First-principles data

hydroxylated α-cristobalite SiO2(101) surface with a single-silanol density of 4.9 OH/nm², etch step (*O)2(*S)SiF + HF(g) → (*O)(*S)SiF2 + *OH (HF breaking the Si-O back bond; S in place of one of the site's O neighbours), cell area 1.63 nm² by transition-state theory on r2SCAN+rVV10 (remark: this method missed its lab check on barriers) => log10 r (r in s⁻¹ per free site) from the gas phase at 1 Torr, 250 °C -6.0, log10 r (r in s⁻¹ per free site) from the gas phase at 1 Torr, 600 °C -2.6, log10 of the unimolecular rate constant in s⁻¹ at 25 °C, adsorbed state to transition state -13.6, log10 of the unimolecular rate constant in s⁻¹ at 250 °C, adsorbed state to transition state -2.4, log10 of the unimolecular rate constant in s⁻¹ at 600 °C, adsorbed state to transition state 3.6
clean Si(001)-(2×1) under +3.0% biaxial strain, reaction Si2H6(g) → Si2H5* + H* (dissociative adsorption) at the two atoms of one dimer (bare Si and bare Si), surface supercell of 2.51 nm² by transition-state theory on r2SCAN+rVV10 (remark: this method missed its lab check on barriers) => log10 r (r in s⁻¹ per free site), from the gas phase at 1 Torr and 400 °C 4.6, log10 r (r in s⁻¹ per free site), from the gas phase at 1 Torr and 600 °C 3.9, log10 r (r in s⁻¹ per free site), from the gas phase at 1 Torr and 800 °C 3.5, log10 r (r in s⁻¹ per free site), from the gas phase at 1 Torr and 1000 °C 3.3, log10 of the rate coefficient in s⁻¹ for crossing the barrier out of the adsorbed state at 400 °C 11.0, log10 of the rate coefficient in s⁻¹ for crossing the barrier out of the adsorbed state at 600 °C 11.2
otherwise H-passivated Si(001)-2×1 surface, reaction SiH3CH3(g) → SiH2CH3* + H* (dissociative adsorption; SiH2CH3 goes to the Ge atom and H to the Si atom) at the two atoms of one dimer (bare Si and bare Ge), surface supercell of 2.36 nm² by transition-state theory on r2SCAN+rVV10 (remark: this method missed its lab check on barriers) => log10 r (r in s⁻¹ per free site), from the gas phase at 1 Torr and 400 °C 2.8, log10 r (r in s⁻¹ per free site), from the gas phase at 1 Torr and 600 °C 2.6, log10 r (r in s⁻¹ per free site), from the gas phase at 1 Torr and 800 °C 2.5, log10 r (r in s⁻¹ per free site), from the gas phase at 1 Torr and 1000 °C 2.5, log10 of the rate coefficient in s⁻¹ for crossing the barrier out of the adsorbed state at 400 °C 9.7, log10 of the rate coefficient in s⁻¹ for crossing the barrier out of the adsorbed state at 600 °C 10.2